Calculated properties

Formula	Space group	Functional	Atomic volume [Å³ per atom]
Rb2YNp3O12	P-1	r²SCAN+U	19.1
Y2Au4Al3	Cmce	DFT (r2SCAN)	19.2